Computed values

ωB97M-V//r²SCAN+rVV10 run on hexafluorobutadiene adsorbed on Ge(100)-(2×1), with one OH and one H on each dimer, and every OH on the same side of the row, coverage 0.78 per nm², reacted: C4HOF6 (with OH from the surface, on Ge) (remark: not checked against measurements; other products may be lower) finished: reactive adsorption energy from the gas (negative if exothermic) = -1.72 eV
rev-vdW-DF2 run on SiH2(NHtBu)2 adsorbed on bare Ti(0001), coverage 0.64 per nm², reacted: split into SiC8H21N2 (on Ti) and H (on Ti), 1 Si-H bond opened (remark: the same calculation in r2SCAN+rVV10 missed its lab check; other products may be lower) finished: reactive adsorption energy from the gas (negative if exothermic) = -3.80 eV